Simulation summary

CaPbNb₂O₆ (space group P4/mmm) by PBEsol → lattice constant a 4.002 Å, lattice constant c 8.038 Å, density 6.825 g/cm³, mean distance to the nearest neighbour 2.156 Å
Sn₂CdZnO₄ (space group Cm) by PBE → volume 18.6 Å³ per atom